Simulation summary

* NiSb on top of O-terminated diamond(111): r2SCAN with HSE06 band edges (remark: this method failed its lab check) electron barrier height 4.21 eV, hole barrier height 1.08 eV
* AlGaN₂(010) on a ZrN(100) substrate: r2SCAN+rVV10 (remark: this method missed its lab check) film material's bulk k-value (static, out-of-plane) 8.62, bulk high-frequency dielectric constant of the film material along the film normal 4.74
* DyH₂(111) on a Sc₂O₂S(0001) substrate: r2SCAN+rVV10 (remark: this method failed a lab check: work of separation) work of separation (WoS) 1.95 J/m^2
* Tl(0001) on SnO2(110) (rutile structure): r2SCAN+rVV10 interfacial distance 1.90 Å
* ZnSnSb₂(100) with a Nb₃B₂(100) overlayer: r2SCAN+rVV10 with HSE06 band edges (remark: this method failed a lab check: a barrier's change between two metals on one substrate) electron barrier height 0.43 eV, hole barrier height -0.06 eV
* Al_Si substitutional impurity at the NiSi(010)∥Si(001) interface, 1.69×10¹⁴ cm⁻²: HSE06 (remark: an idealized interface; the same calculation in r2SCAN failed its lab check) electron Schottky barrier height 0.71 eV, hole Schottky barrier height 0.44 eV
* ZnTe(110) with a V₂B₃(010) overlayer: r2SCAN+rVV10 with HSE06 band edges (remark: this method failed a lab check: a barrier's change between two metals on one substrate) electron barrier height 0.97 eV, hole barrier height 1.06 eV
* ZrAl₃ on top of AlSb(001): r2SCAN with HSE06 band edges (remark: this method failed its lab check) electron barrier height 0.93 eV, hole barrier height 0.64 eV
* crystalline NbAlN₂ gate on a-HfO₂, with 4.5 interfacial O atoms per nm²: r²SCAN (remark: a learned potential made the glass) workfunction of the detached gate metal 5.807 eV
* Ti₃AlC₂(0001) on a cubic GaN(111)A substrate: r2SCAN+rVV10 (remark: this method failed a lab check: work of separation) work of separation (WoS) 4.75 J/m^2
* P63/mmc Zr2InN(0001) on Im-3m Ra(110): r2SCAN+rVV10 work of separation (WoS) 1.55 J/m^2, shortest interatomic distance across the interface 3.36 Å, contact potential difference (CPD) 2.25 eV
* PbF₂(110)/KZnF₃(110) stack: r2SCAN+rVV10 with HSE06 band edges valence band offset Ev(PbF₂) − Ev(KZnF₃) 0.49 eV